At the SevenNet-0 (machine-learned potential) level, Mg<sub>2</sub>AgSn<sub>2</sub> in I4<sub>1</sub>/amd (remark: doubtful: it relaxed to a cell whose proportions differ from the given one's by over 8%) shows an average volume per atom of 24 Å^3/atom.